Q: What does r2SCAN on r2SCAN+rVV10 cells give for amorphous HfO2 (a-HfO2) (remark: a learned potential made the glass)?
A: The static dielectric constant is 19.00 and the electronic dielectric constant is 4.43.